Calculated properties

r²SCAN+rVV10 predicts that Pnnm RuP2(010) on Pm-3m LaAlO3(110) has a work of separation of 1.54 J/m^2, a minimum distance across the interface d_min of 2.24 Å and an interface dipole potential step ΔV of 0.569 eV.
r²SCAN+rVV10 predicts that an Al(111)/Te4O9(0001) stack (remark: this method failed a lab check: work of separation) has a work of separation of 1.70 J/m^2.
r²SCAN+rVV10 gives a CoGe(001)/YCuO2(10-10) stack (remark: this method failed a lab check: work of separation) a work of separation of 1.66 J/m^2.
r²SCAN+rVV10 with HSE06 band edges predicts that a Gd3NbO7(100)/GaP(110) heterostructure (remark: 4f levels left out) has a hole barrier from the film into the substrate of -2.51 eV and an electron barrier from the substrate into the film of -0.460 eV.
r²SCAN+rVV10 predicts that an Al(100)/Mg2PN3(100) stack has a minimum distance across the interface d_min of 1.94 Å and an interface dipole potential step ΔV of 2.44 eV.
r²SCAN+rVV10 predicts that R-3m PdCoO2(01-15) on P63/mmc Ru(0001) has a work of separation of 3.07 J/m^2, a minimum distance across the interface d_min of 2.16 Å and a work function of the film minus that of the substrate of -0.946 eV.
r²SCAN+rVV10 predicts that monolayer ZrNCl on Ta(110) has an unrelaxed work of separation W_sep of 0.574 J/m^2, a vertical distance between the monolayer and the surface of 2.80 Å, a contact work function of 5.01 eV and a sheet-induced vacuum level shift of -0.404 eV.
r²SCAN+rVV10 gives a RbDyS2(10-14)/ZnSnSb2(110) stack a work of separation of 0.402 J/m^2, a minimum distance across the interface d_min of 2.46 Å and an interface dipole potential step ΔV of -1.25 eV.